An O atom (neighbours Zn at 1.92 Å (which has 4 O), In at 2.08 Å (5 O), In at 2.08 Å (5 O); 3.91 Å from the defect) at an O vacancy (charge 0; the missing O was bonded to 2 In and 2 Zn; nearest metals In at 1.4 Å, Zn at 1.8 Å, In at 2.4 Å, Zn at 2.8 Å and In at 3.8 Å) in a-InGaZnO4 (broadening width 1 eV, energies corrected to reproduce the experimental peak in ZnO) was studied in LAK with a full core hole on r²SCAN geometries (remark: not checked against measurements; a learned potential made the glass), where its peak cross-section of the O K-edge absorption (1st of 3 peaks) equals 0.91 Mb, its peak cross-section of the O K-edge absorption (2nd of 3 peaks) equals 0.80 Mb and its peak cross-section of the O K-edge absorption (3rd of 3 peaks) equals 0.62 Mb.